At the r²SCAN level, the (110) In8Sn3 surface (No. 12) (d_slab = 4.3 Å) shows a γ_surf of 0.4 J m⁻².